Simulation summary

When a H dopant on a N site in wurtzite indium mononitride (P6₃mc) (q = +2, defect density 1×10²⁰ cm⁻³, without phonon-carrier scattering, orientational average) is calculated with HSE06 (partly with r2SCAN force constants) + T-matrix and Boltzmann transport (remark: the same calculation in r2SCAN missed its lab check on dopants that give free carriers; the defect's scattering is probably a little low; rough, as an atom is too loosely held to be harmonic), the lattice thermal conductivity at 200 K is 57.0 W/(m K), the lattice thermal conductivity at 400 K is 35.0 W/(m K) and the lattice thermal conductivity at 600 K is 26.0 W/(m K). When a vanadium dopant on a Ga site in IGZO (R3m) (ordered cell, q = +2, no phonon-electron scattering, n_def = 1e20 cm⁻³, isotropic average) is calculated with r2SCAN + T-matrix and Boltzmann transport (remark: this method missed its lab check on dopants that give free carriers; the defect's scattering is probably a little low; the real, disordered material conducts heat much less well), the lattice thermal conductivity at 200 K is 37.9 W/(m K), the lattice thermal conductivity at 400 K is 16.1 W/(m K) and the lattice thermal conductivity at 600 K is 10.3 W/(m K). When a Cr substitutional in carbon (Fd3̄m) (charge q = 0, 2S = 2, n_def = 1×10²⁰ cm⁻³) is calculated with PBEsol (partly with r2SCAN force constants) + T-matrix and Boltzmann transport (remark: the same calculation in r2SCAN missed its lab check; leaves out scattering by the defect's spin or reorientation; from a small supercell, whose images affect the defect strongly), the lattice thermal conductivity at 200 K is 949 W/(m K), the lattice thermal conductivity at 400 K is 493 W/(m K) and the lattice thermal conductivity at 600 K is 420 W/(m K). When an In dopant on a Ga site in cubic gallium monophosphide (electrically neutral, 1x10^20 defects/cc) is calculated with r2SCAN + T-matrix and Boltzmann transport (remark: this method missed its lab check), the lattice thermal conductivity at 200 K is 76.1 W/(m K), the lattice thermal conductivity at 400 K is 39.4 W/(m K) and the lattice thermal conductivity at 600 K is 27.1 W/(m K). When an Y dopant on an In site in zinc-blende indium monophosphide (electrically neutral, 1x10^20 defects/cc) is calculated with r2SCAN + T-matrix and Boltzmann transport (remark: this method missed its lab check), the lattice thermal conductivity at 200 K is 38.7 W/(m K), the lattice thermal conductivity at 400 K is 21.5 W/(m K) and the lattice thermal conductivity at 600 K is 14.7 W/(m K). We ran HSE06 (partly with r2SCAN force constants) + T-matrix and Boltzmann transport on a C dopant on a B site in zinc-blende boron monoarsenide (q = +1, n_def = 1 × 10²⁰ cm⁻³, no scattering by free carriers) (remark: the same calculation in r2SCAN missed its lab check on dopants that give free carriers) and found that its lattice thermal conductivity at 200 K is 984 W/(m K), its lattice thermal conductivity at 400 K is 595 W/(m K) and its lattice thermal conductivity at 600 K is 380 W/(m K). We ran r2SCAN + T-matrix and Boltzmann transport on Si on Sn's site in rutile SnO2 (P42/mnm) (neutral, 1e20 defects/cm³, averaged over directions) (remark: this method missed its lab check) and found that its lattice thermal conductivity at 200 K is 58.7 W/(m K), its lattice thermal conductivity at 400 K is 28.4 W/(m K) and its lattice thermal conductivity at 600 K is 18.7 W/(m K). When a Pt substitutional in c-elemental silicon (electrically neutral, 1x10^20 defects/cc) is calculated with r2SCAN + T-matrix and Boltzmann transport (remark: this method missed its lab check; rough, as its electronic state depends on the k-points; rough, as an atom is too loosely held to be harmonic), the lattice thermal conductivity at 200 K is 29.9 W/(m K), the lattice thermal conductivity at 400 K is 25.3 W/(m K) and the lattice thermal conductivity at 600 K is 20.9 W/(m K). We ran r2SCAN + T-matrix and Boltzmann transport on a Be dopant on a Ga site in β-gallia (1 × 10²⁰ defects per cm³ on tetrahedral gallium sites, each of charge -1, excluding scattering by free electrons and holes, mean over crystal directions) (remark: this method missed its lab check on dopants that give free carriers; the defect's scattering is probably a little low; the change in the bonds probably reaches beyond the atoms calculated) and found that its lattice thermal conductivity at 200 K is 27.8 W/(m K), its lattice thermal conductivity at 400 K is 12.6 W/(m K) and its lattice thermal conductivity at 600 K is 8.26 W/(m K). When an interstitial O atom in cubic boron nitride (q = +1, S = 1/2, n_def = 1 × 10²⁰ cm⁻³, no scattering by free electrons or holes) is calculated with r2SCAN + T-matrix and Boltzmann transport (remark: this method missed its lab check on dopants that give free carriers; the defect's scattering is probably a little low; leaves out scattering by the defect's spin or reorientation), the lattice thermal conductivity at 200 K is 872 W/(m K), the lattice thermal conductivity at 400 K is 343 W/(m K) and the lattice thermal conductivity at 600 K is 269 W/(m K). When F on C's site in 4H-SiC (P63mc) (4H polytype, hexagonal (h) C site, charge +3, no free-carrier scattering, 1e20 defects/cm³, averaged over directions) is calculated with HSE06 (partly with r2SCAN force constants) + T-matrix and Boltzmann transport (remark: the same calculation in r2SCAN missed its lab check on dopants that give free carriers; the defect's scattering is probably a little low; rough, as a distortion around the defect is nearly unstable), the lattice thermal conductivity at 200 K is 295 W/(m K), the lattice thermal conductivity at 400 K is 145 W/(m K) and the lattice thermal conductivity at 600 K is 101 W/(m K). We ran PBEsol (partly with r2SCAN force constants) + T-matrix and Boltzmann transport on interstitial Ni in diamond-cubic Ge (Fd-3m) (neutral, 1e20 defects/cm³) (remark: the same calculation in r2SCAN missed its lab check; the host's gap nearly or wholly closes in this functional; rough, as an atom is too loosely held to be harmonic; sensitive to a small gap between the defect's levels) and found that its lattice thermal conductivity at 200 K is 51.2 W/(m K), its lattice thermal conductivity at 400 K is 26.8 W/(m K) and its lattice thermal conductivity at 600 K is 18.0 W/(m K).